The band of the scissor of OH2 bonded to Y (one mode per cell) at the reacting site before the step Y-O-H* + HfCl4 → Y-O-HfCl3* + HCl (earlier: YCp3 binds at O-H and loses Cp as CpH, then H2O replaces the grafted group's Cp with OH, releasing CpH (twice)) on (101)-oriented alpha-cristobalite SiO$_{2}$ with 4.9 Q3 Si-OH surface sites per nm² (cell covering 1.6 square nanometres) was studied in r2SCAN+rVV10 (remark: not checked against measurements; one OH had gained or lost an atom beforehand, which the equation doesn't show; noisy force constants), where its IR intensity per cell from the dynamic dipole normal to the surface equals 23 km/mol.